Calculated properties

1. short-circuited Ru(0001)/Pca2_1-ZrO2(111)/Ru(0001) heterostructure, 6 cation planes thick, hcp Ru strained to fit the film, abrupt single-domain model, polarization counted from cubic fluorite, polarized from bottom to top, with one O vacancy just above cation plane 4 from the bottom (by its place in the cubic fluorite), on a site that is threefold in the bulk, one per 46 Å², neutral cell, planes counted from the interface that the polarization points away from: r2SCAN+rVV10 (remark: not checked against measurements) density of states at the Fermi level in cation plane 1 0.090 per eV per cation, density of states at the Fermi level in cation plane 2 0.0061 per eV per cation, density of states at the Fermi level in cation plane 3 0.018 per eV per cation, density of states at the Fermi level in cation plane 4 0.32 per eV per cation, density of states at the Fermi level in cation plane 5 0.11 per eV per cation, density of states at the Fermi level in cation plane 6 0.13 per eV per cation
2. short-circuited Pt(111)/wurtzite Al0.67Sc0.33N(0001)/Pt(111) capacitor, 8 cation planes thick, ordered alloy with zigzag chains of the rarer cation, fcc Pt strained to fit the film, abrupt single-domain model, with Nb in place of the metal of the electrode's first plane at its top interface, polarized toward the top interface, planes counted from the interface that the polarization points away from: r2SCAN+rVV10 (remark: not checked against measurements; an electrode reconstructed) density of states at the Fermi level in cation plane 1 0.021 per eV per cation, density of states at the Fermi level in cation plane 2 0.0031 per eV per cation, density of states at the Fermi level in cation plane 3 0.00034 per eV per cation, density of states at the Fermi level in cation plane 4 7.3e-05 per eV per cation, density of states at the Fermi level in cation plane 5 0.00018 per eV per cation, density of states at the Fermi level in cation plane 6 0.00069 per eV per cation
3. short-circuited HfN(111)/wz-Al0.75Y0.25N(0001)/HfN(111) heterostructure with each electrode terminated by its Hf plane, 8 cation layers thick, ordered alloy with zigzag minority-cation chains, rocksalt HfN strained to match the film, abrupt interfaces, single domain, layers numbered from the interface the polarization points away from: r2SCAN+rVV10 (remark: not checked against measurements) density of states at the Fermi level in cation plane 1 0.053 per eV per cation, density of states at the Fermi level in cation plane 2 0.0037 per eV per cation, density of states at the Fermi level in cation plane 3 0.00069 per eV per cation, density of states at the Fermi level in cation plane 4 8.2e-05 per eV per cation, density of states at the Fermi level in cation plane 5 0.00010 per eV per cation, density of states at the Fermi level in cation plane 6 0.00093 per eV per cation
4. wurtzite AlN(0001) capacitor with shorted NiAl(110) electrodes, 8 cation planes thick, CsCl-type NiAl strained to fit the film, abrupt single-domain model, polarized from bottom to top, with one N moved from the film's outermost layer into the electrode at the top interface, one per 42 Å², neutral cell, planes counted from the interface that the polarization points away from: r2SCAN+rVV10 (remark: not checked against measurements; the electrode is strained by up to 6.0%) density of states at the Fermi level in cation plane 1 0.0041 per eV per cation, density of states at the Fermi level in cation plane 2 0.00046 per eV per cation, density of states at the Fermi level in cation plane 3 5.3e-05 per eV per cation, density of states at the Fermi level in cation plane 4 2.7e-05 per eV per cation, density of states at the Fermi level in cation plane 5 0.00014 per eV per cation, density of states at the Fermi level in cation plane 6 0.0015 per eV per cation
5. short-circuited Pt(111)/Hf0.5Zr0.5O2(111)/Pt(111) capacitor with the film in the ferroelectric Pca2_1 phase, 6 cation planes thick, ordered alloy, fcc Pt strained to fit the film, abrupt single-domain model, polarization counted from cubic fluorite, with 1 O removed for each outermost cation at its top interface, polarized away from the top interface, planes counted from the interface that the polarization points away from: r2SCAN+rVV10 (remark: not checked against measurements) density of states at the Fermi level in cation plane 1 0.11 per eV per cation, density of states at the Fermi level in cation plane 2 0.0032 per eV per cation, density of states at the Fermi level in cation plane 3 0.00015 per eV per cation, density of states at the Fermi level in cation plane 4 0.00016 per eV per cation, density of states at the Fermi level in cation plane 5 0.0026 per eV per cation, density of states at the Fermi level in cation plane 6 0.033 per eV per cation
6. short-circuited V(001)/KNbO3(001)/V(001) capacitor with a tetragonal P4mm film, 16 cation planes thick, ending in NbO2 below and KO above, bcc V strained to fit the film, abrupt single-domain model, polarized away from the top interface, reached by spontaneous reversal from the opposite polarity, planes counted from the interface that the polarization points away from: r2SCAN+rVV10 (remark: not checked against measurements; the electrode is strained by up to 5.8%) density of states at the Fermi level in cation plane 1 0.028 per eV per cation, density of states at the Fermi level in cation plane 2 0.47 per eV per cation, density of states at the Fermi level in cation plane 3 0.0045 per eV per cation, density of states at the Fermi level in cation plane 4 0.23 per eV per cation, density of states at the Fermi level in cation plane 5 0.0028 per eV per cation, density of states at the Fermi level in cation plane 6 0.16 per eV per cation
7. short-circuited TiN(111)/wz-Al0.67Sc0.33N(0001)/TiN(111) heterostructure with each electrode terminated by its Ti plane, 8 cation planes thick, ordered alloy with zigzag chains of the rarer cation, rock-salt TiN strained to fit the film, abrupt single-domain model, polarized from bottom to top, with one added H atom in the layer of cation plane 4 from the bottom, one per 55 Å², neutral cell, planes counted from the interface that the polarization points away from: r2SCAN+rVV10 (remark: not checked against measurements; the electrode is strained by up to 5.6%) density of states at the Fermi level in cation plane 1 0.050 per eV per cation, density of states at the Fermi level in cation plane 2 0.012 per eV per cation, density of states at the Fermi level in cation plane 3 0.0024 per eV per cation, density of states at the Fermi level in cation plane 4 0.00050 per eV per cation, density of states at the Fermi level in cation plane 5 0.00021 per eV per cation, density of states at the Fermi level in cation plane 6 0.00086 per eV per cation
8. short-circuited Mo(110)/wurtzite Al0.67Sc0.33N(0001)/Mo(110) capacitor, 8 cation planes thick, ordered alloy with zigzag chains of the rarer cation, bcc Mo strained to fit the film, abrupt single-domain model, with W in place of the metal of the electrode's first plane at its top interface, polarized away from the top interface, planes counted from the interface that the polarization points away from: r2SCAN+rVV10 (remark: not checked against measurements) density of states at the Fermi level in cation plane 1 0.050 per eV per cation, density of states at the Fermi level in cation plane 2 0.0052 per eV per cation, density of states at the Fermi level in cation plane 3 0.00067 per eV per cation, density of states at the Fermi level in cation plane 4 0.00011 per eV per cation, density of states at the Fermi level in cation plane 5 0.00024 per eV per cation, density of states at the Fermi level in cation plane 6 0.0013 per eV per cation